Calculated properties

Formula & Symmetry & expt. & Theory & Calculated lowest direct bandgap [eV] \\
\hline
tetragonal potassium hexachlorotitanate(IV) (K$_{2}$TiCl$_{6}$) & I4/m & - & r²SCAN & 2.46 \\
PbCdI₄ & C2/m, No. 12 & - & HSE06 & 3.28 \\
tetragonal cadmium indium selenide (CdIn$_{2}$Se$_{4}$) & I$\bar{4}$2m & CdIn2Se4 (α, P-42m): smallest direct gap 1.64 eV (optical absorption) & HSE06 & 1.66 \\
tetragonal Ag$_{2}$MgGeTe$_{4}$ & I$\bar{4}$ & - & HSE06 & 1.12 \\